Simulation summary

a freestanding anatase (I41/amd) TiO₂ (101) slab with 6 cation layers (2×1 surface cell, unpassivated surfaces, 1 Be_Ti and 1 V_O per 39 Å² supercell, dopants in the first (outermost) cation layer) was studied in one-shot HSE06 on r²SCAN+rVV10 orbitals and geometries (remark: not checked against measurements; the k-mesh can miss a band edge), where its E_vac − E_VBM at the surface closest to the dopants equals 8.32 eV and its IP (far surface) equals 8.19 eV.
Within r²SCAN+rVV10, an Nb_2 cluster adsorbed on the α-cristobalite SiO₂(101) surface at a coverage of 4.9 single silanols/nm² (without surface reaction) (remark: this method missed its lab check; rests on an intact structure that is metastable against reacting with the surface) is found to have an E(heaped or upright) − E(flat-lying) of 0.21 eV.
Within LAK ΔSCF on r²SCAN geometries, an O atom (neighbours In at 2.04 Å (which has 5 O), In at 2.10 Å (5 O), In at 2.20 Å (5 O); 2.56 Å from the defect) at an O vacancy holding one H (charge +1; as H on metal; the missing O was bonded to 3 In and 1 Zn; nearest metals In at 2.3 Å, In at 2.4 Å, In at 2.4 Å, Zn at 2.7 Å and In at 2.9 Å) in indium zinc oxide (amorphous, 2 In per 1 Zn) (remark: not checked against measurements; a learned potential made the glass; the structure isn't a minimum in HSE06; includes a lasting rearrangement of the glass; without the cell's charged background, about 0.2 eV higher per unit of positive charge) is found to have an O 1s core-level binding energy shift relative to the O average in the defect-free film of -0.32 eV.
A F-for-O substitution in alpha-beryllium oxide (spin state with total moment 1 μB for defect charge 0 and 0 μB for defect charge -1) was studied in r²SCAN (remark: one charge is never the lowest (negative U); such energies were too low in their lab check), where its E_abs for electron photoemission to the conduction band from q = -1 (vertical) equals 4.34 eV and its vertical photoluminescence energy for hole capture at charge -1 equals 4.22 eV.
Within ωB97M-V//r²SCAN+rVV10, the reaction GeH4(g) + H* → GeH3* + H2(g) (exchange with a surface group; the molecule's Ge atom gives one of its own H atoms to the leaving group, and takes the surface's) at a surface Ge atom on H-covered Ge(111) (1.25 nm² cell) (remark: not checked against measurements) is found to have a ΔE‡ (from the adsorbed state) of 2.25 eV, a transition-state energy relative to the separated reactants of 2.08 eV, an energy barrier of the reverse surface reaction, from adsorbed products of 2.52 eV and an overall reaction barrier, maximum energy rise from any state to a subsequent state, including product desorption of 2.25 eV.
Within r²SCAN on HSE06 geometries, Al on Zr's site next to W on Hf's site in HfZrO4 in Pc (polar orthorhombic phase, Hf and Zr in alternate (001) planes, charge -2, spin 3/2, about C1 symmetry, nucleus: O with 1 Hf at 2.10 Å, 1 W at 2.10 Å and 1 Zr at 2.11 Å, 2.1 Å from the atom with the most spin) (remark: the sign means little, as η is near 1) is found to have a ¹⁷O quadrupolar coupling constant CQ of -2.05 MHz.
Within r²SCAN+rVV10, polar Pca2₁ HfO₂ with cation-site fractions of 12.5% Sc and 6.25% Mo (stress-free cell, one SQS of composition Hf₂₆Sc₄Mo₂O₆₄, uniform +P to -P reversal, polar ↔ spacer layers) (remark: another path to the same state is lower) is found to have a saddle-point volume per cation site of 35.00 Å3 and a calculated band gap Eg (at the transition state) of 2.46 eV.
Within r²SCAN-D4/SMD//B3LYP-D4 with no outer waters, the aqueous conversion of [Ag(NO3)2(H2O)2]⁻ (roughly seesaw, singlet, ligand bound by 2 O) to [Ag(NO3)2(H2O)]⁻ (seesaw, singlet, ligand bound by 3 O) (balanced by liquid water; ligand, in any protonation state: nitrate) (remark: not checked against measurements) is found to have a standard Gibbs free energy change at 25 °C of -10.1 kJ/mol.
a substitutional chlorine impurity (Cl_O) in an amorphous oxide of Ga and Zn in the atomic ratio 2:1 (O site originally coordinated by two Ga at 1.83 and 1.84 Å and one Zn at 2.02 Å) was studied in HISS (remark: a learned potential made the glass; not checked against measurements; one site in one model; one of its charges may have a lower form; includes a lasting rearrangement of the glass), where its (+/-) charge transition level below the CBM equals 0.24 eV.
A Ga atom (bonded to 4 O; 3.93 Å from the defect) at an O vacancy holding one H (charge -1; as H on metal; the missing O was bonded to 2 Ga and 2 Zn; nearest metals Ga at 1.8 Å, Zn at 2.2 Å, Ga at 2.4 Å, Zn at 3.3 Å and Ga at 3.6 Å) in a-In–Ga–Zn–O with cation ratio In:Ga:Zn = 1:3:2 was studied in LAK on r²SCAN geometries (remark: such values missed their lab check; a learned potential made the glass; metals trap two of the electrons, and in HSE06 such forms are almost never as stable as charge +1), where its C_Q (e²qQ/h) of ⁷¹Ga equals 5.3 MHz.
Within DD-r²SCAN, a C-for-O substitution adjacent to a Sn-for-Hf substitution in monoclinic hafnium oxide in P2₁/c, #14 (O sublattice position coordinated by 3 Hf atoms, mean separation 2.08 Å, total spin magnetization 2 μB (charge state 0), 1 μB (charge state -1), metastable state of the -1 defect) (remark: one charge is never the lowest (negative U); the spin is unsure; the host also self-traps holes; such values missed their lab check) is found to have a free-to-bound emission linewidth at 0 K (hole capture in charge state -1) of 0.51 eV.
Within r²SCAN, an Y-for-Al substitution adjacent to a H interstitial defect in wurtzite aluminum nitride (charge -1, Cs symmetry, atom: the defect's H, with 2 Al and 1 Y as neighbours) is found to have an ωE (stiffest axis, all other atoms clamped) of 1758 cm-1, a ν̃_E (intermediate-stiffness axis, all other atoms fixed) of 1509 cm-1 and a lowest principal Einstein frequency of the atom with the rest of the lattice held fixed of 1262 cm-1.